First-principles data

## anatase TiO2 in I41/amd, Y on Ti's site next to interstitial H, charge +1, spin 1/2, about Cs symmetry, nucleus: H with 1 O at 0.97 Å, part of the defect, 4.98 Å from the atom with the most spin
HSE results
remark: a lower, rearranged state exists
A_iso(¹H): -0.01 MHz
electron–nuclear dipolar coupling A_dip of ¹H (A∥ = A_iso + 2A_dip): 0.56 MHz
Voronoi spin population of the atom: 0.000 electrons